Simulation summary

Formula  Space group  Case  Method  Remark  Result
hexagonal Ta5S8  P6_3/mmc, hexagonal  -  r2SCAN  -  high-frequency edge of the phonon DOS 411 cm⁻¹; ⟨ωph⟩ 249 cm⁻¹; Debye temperature from the mean lattice vibrational frequency 478 K; maximum phonon gap width Δω_max 94 cm⁻¹; phonon zero-point energy EZP 46.4 meV atom⁻¹; specific heat capacity at constant volume cV (T = 298 K) 0.244 J g⁻¹ K⁻¹
monoclinic CaMg2Ga2N4  Cm, monoclinic  electrons as charge carriers  HSE06 + spin-orbit coupling  -  Seebeck coefficient (1e+18 cm⁻³ doping, 300 K) -306 μV/K; Seebeck coefficient (1e+19 cm⁻³ doping, 300 K) -130 μV/K; Seebeck coefficient (1e+20 cm⁻³ doping, 300 K) -34 μV/K
Ba6Y2PtRu3O18  P3m1  -  r2SCAN  without LO-TO splitting  highest optical phonon frequency at Γ 799 cm⁻¹
CdI2-type TiTe2  -  temperature: 600 K  r2SCAN+rVV10  -  median free path ℓ of the phonons that carry heat 20 nm; median velocity of the phonons responsible for heat conduction 1.9 km/s; median relaxation time of heat-carrying phonons 8.6 ps
monoclinic Sr2AgSbO6  P2_1/c, monoclinic  temperature: 600 K  r2SCAN  -  phonon frequency below which 50% of the heat is carried 59 cm⁻¹; phonon frequency below which 90% of the heat is carried 220 cm⁻¹
monoclinic LiCaMgSiN3  C2/m, monoclinic  temperature: 300 K  r2SCAN  -  median free path ℓ of the phonons that carry heat 13 nm; median velocity of the phonons responsible for heat conduction 4.5 km/s; median relaxation time of heat-carrying phonons 2.7 ps
orthorhombic Gd3RuO7  Cmc2_1, orthorhombic  -  r2SCAN  -  high-frequency edge of the phonon DOS 786 cm⁻¹; ⟨ωph⟩ 317 cm⁻¹; Debye temperature from the mean lattice vibrational frequency 609 K; maximum phonon gap width Δω_max 0 cm⁻¹; phonon zero-point energy EZP 59.0 meV atom⁻¹; specific heat capacity at constant volume cV (T = 298 K) 0.321 J g⁻¹ K⁻¹
trigonal Mg2Al2Se3S2  P-3m1, trigonal  -  r2SCAN+rVV10  -  high-frequency edge of the phonon DOS 578 cm⁻¹; frequency of the highest longitudinal optical (LO) mode at the Γ point 578 cm⁻¹; ⟨ωph⟩ 223 cm⁻¹; Debye temperature from the mean lattice vibrational frequency 428 K; maximum phonon gap width Δω_max 126 cm⁻¹; phonon zero-point energy EZP 41.5 meV atom⁻¹
InAlAs2  R3m  at 600 K  r2SCAN+rVV10  -  a-axis lattice thermal conductivity of a single 100 nm grain 6.7 W m-1 K-1; b-axis lattice thermal conductivity of a single 100 nm grain 6.7 W m-1 K-1; intragrain lattice thermal conductivity along c for a grain size of 100 nm 4.3 W m-1 K-1
rhombohedral FeScF6  R-3, rhombohedral  -  r2SCAN+U  -  specific heat capacity at constant volume cV (T = 298 K) 0.773 J g⁻¹ K⁻¹
ThIrSi3  I4mm  -  PBEsol + spin-orbit coupling  -  plasma energy ħω_p along a 4.1 eV; plasma frequency ωp along c 2.8 eV
hexagonal Dy3NiGaS7  P6_3, hexagonal  -  r2SCAN and HSE06  signs depend on the cell's orientation  d14 coefficient 0.3 pC/N; d15 coefficient 3.6 pC/N; d31 coefficient 3.4 pC/N; d33 coefficient -10.6 pC/N
orthorhombic BaFe2O4  Cmc2_1, orthorhombic  -  r2SCAN+U  -  Ba-projected mean phonon frequency 94 cm⁻¹; Fe-projected mean phonon frequency 277 cm⁻¹; O-projected mean phonon frequency 399 cm⁻¹
trigonal Y2CH2  P-3m1, trigonal  -  r2SCAN  -  first-neighbor distance r(Y–H) 2.32 Å; first-neighbor distance r(Y–C) 2.51 Å
monoclinic Sr2Al2SiO7  P2_1, monoclinic  -  r2SCAN  -  high-frequency edge of the phonon DOS 1049 cm⁻¹; frequency of the highest longitudinal optical (LO) mode at the Γ point 1049 cm⁻¹; ⟨ωph⟩ 433 cm⁻¹; Debye temperature from the mean lattice vibrational frequency 830 K; maximum phonon gap width Δω_max 89 cm⁻¹; phonon zero-point energy EZP 80.5 meV atom⁻¹
Ba2UO2(PO4)2  P-1  electrons  HSE06 + spin-orbit coupling  The electrons are so heavy that they may hop rather than move in bands, which the calculation assumes  highest power factor normalised by the relaxation time at 300 K 0.19 ×10¹⁰ W/(m K² s); highest power factor normalised by the relaxation time at 600 K 0.11 ×10¹⁰ W/(m K² s); highest power factor normalised by the relaxation time at 900 K 0.077 ×10¹⁰ W/(m K² s)
beta-AgVO3  Cm, monoclinic  temperature: 300 K  r2SCAN  -  κ-weighted median phonon group velocity for transport along the most conductive direction 2.1 km/s; κ-weighted median phonon lifetime for transport along the most conductive direction 0.33 ps
trigonal Sr2H3I  P-3m1, trigonal  -  HSE06  -  ε∞ 4.15; index of refraction (n) 2.04; linear birefringence 0.032; below-gap reflectance 0.117; electronic dipole polarizability 14.6 Å³ per formula unit
Ba2H3I  P-3m1  -  r2SCAN  -  Ba-projected mean phonon frequency 83 cm⁻¹; H-projected mean phonon frequency 719 cm⁻¹; I-projected mean phonon frequency 66 cm⁻¹
triclinic SrCaFe(PO4)2  P-1, triclinic  -  r2SCAN+U  -  high-frequency edge of the phonon DOS 1153 cm⁻¹; frequency of the highest longitudinal optical (LO) mode at the Γ point 1153 cm⁻¹; ⟨ωph⟩ 444 cm⁻¹; Debye temperature from the mean lattice vibrational frequency 853 K; maximum phonon gap width Δω_max 284 cm⁻¹; phonon zero-point energy EZP 82.7 meV atom⁻¹
monoclinic SrMoF7  P2_1, monoclinic  -  r2SCAN+U and HSE06  -  C46 -4.6 GPa
MgCdTeSe  R3m  -  HSE06 + spin-orbit coupling  -  σa/τ (undoped, 900 K) 0.00032 ×10¹⁸ per Ω m s; intrinsic c-axis conductivity per unit relaxation time (σc/τ) at T = 900 K 0.00022 ×10¹⁸ per Ω m s
monoclinic CuAlTeS  Cc, monoclinic  -  r2SCAN  -  C11 115 GPa; C12 33.1 GPa; C13 57.8 GPa; C22 115 GPa; C23 57.4 GPa; C33 98.8 GPa
cubic Gd3Ga5O12  Ia-3d, cubic  -  r2SCAN  -  phonon free energy Fph(50 K) 66 meV atom⁻¹; phonon free energy Fph(100 K) 64 meV atom⁻¹; phonon free energy Fph(200 K) 55 meV atom⁻¹; phonon free energy Fph(298 K) 39 meV atom⁻¹; phonon free energy Fph(600 K) -46 meV atom⁻¹; phonon free energy Fph(1000 K) -216 meV atom⁻¹
monoclinic Na3Cd2SbO6  C2/m, monoclinic  -  r2SCAN  -  square root of the a-axis mean-square displacement of Na at 298 K 0.126 Å; r.m.s. amplitude of vibration of sodium parallel to the b axis at 298 K 0.109 Å; u_rms,∥c(Na, 298 K) 0.114 Å; square root of the a-axis mean-square displacement of Cd at 298 K 0.070 Å; r.m.s. amplitude of vibration of cadmium parallel to the b axis at 298 K 0.069 Å; u_rms,∥c(Cd, 298 K) 0.093 Å
orthorhombic YbAl2S4  Cccm, orthorhombic  temperature: 300 K  r2SCAN  -  median free path ℓ of the phonons that carry heat 10 nm; median velocity of the phonons responsible for heat conduction 2.5 km/s; median relaxation time of heat-carrying phonons 3.6 ps
hexagonal Hg4OF6  P6_3mc, hexagonal  -  r2SCAN  -  ε∞ 4.33; phonon contribution to the static permittivity 11.7; index of refraction (n) 2.08; linear birefringence 0.077; below-gap reflectance 0.123; electronic dipole polarizability 19.8 Å³ per formula unit
tetragonal LaAg2Si2  I4/mmm, tetragonal  -  r2SCAN  -  u_rms,∥c(La, 298 K) 0.082 Å; 298 K rms displacement ⟨u_⊥c²⟩^(1/2) of lanthanum atoms 0.074 Å; u_rms,∥c(Ag, 298 K) 0.092 Å; 298 K rms displacement ⟨u_⊥c²⟩^(1/2) of silver atoms 0.094 Å; u_rms,∥c(Si, 298 K) 0.077 Å; 298 K rms displacement ⟨u_⊥c²⟩^(1/2) of silicon atoms 0.084 Å
tetragonal SrMn2P2  I4/mmm, tetragonal  -  r2SCAN  without LO-TO splitting  highest optical phonon frequency at Γ 315 cm⁻¹
tetragonal Mg2ZnN2  I4/mmm, tetragonal  -  HSE06 + spin-orbit coupling  -  Sa (undoped, 900 K) -165 μV/K; Seebeck coefficient Sc of the undoped material at 900 K -424 μV/K
tetragonal Ag2CuAsS4  I-4, tetragonal  electrons as charge carriers  r2SCAN + spin-orbit coupling  The undoped crystal's own electrons and holes change the coefficient by 10 μV/K or more up to 10¹⁸ per cm³ at 600 K and up to 10¹⁹ at 900 K, and the second set's often at heavier doping and lower temperature too. Those values hang on the gap, and on giving electrons and holes the same relaxation time. r2SCAN usually makes a gap too narrow. HSE06 gives these bands a gap of 1.34 eV  Seebeck coefficient (1e+18 cm⁻³ doping, 300 K) -245 μV/K; Seebeck coefficient (1e+19 cm⁻³ doping, 300 K) -94 μV/K; Seebeck coefficient (1e+20 cm⁻³ doping, 300 K) -66 μV/K; Seebeck coefficient (1e+21 cm⁻³ doping, 300 K) -39 μV/K
orthorhombic Sr4RhNbO8  Cmmm, orthorhombic  -  r2SCAN  -  first-neighbor distance r(Nb–O) 1.94 Å; first-neighbor distance r(Rh–O) 1.99 Å; first-neighbor distance r(Sr–O) 2.39 Å